According to r²SCAN, Ta2NbV3Mn6 in Cmmm, #65 (+3% isotropic strain within the (010) plane) has a lowest optical phonon frequency at Γ (imaginary shown as negative) of 113.0 1/cm.

At the r2SCAN+rVV10 level, GeSbS3 in R3m, #160 shows a lowest optical phonon frequency at Γ (imaginary shown as negative) of 53.71 1/cm.